Al3As2Sb (P3m1) | r2SCAN-L | energy of formation -0.46 eV/atom
NbRu2Cu (P4/mmm) | PET-OMat-S (machine-learned potential) | energy of formation -0.06 eV/atom
ZrNbC (P-62m) | PET-OMat-S (machine-learned potential) | energy of formation -0.09 eV/atom
HfPd₂ (P6/mmm, no. 191) | r2SCAN | energy of formation -0.51 eV/atom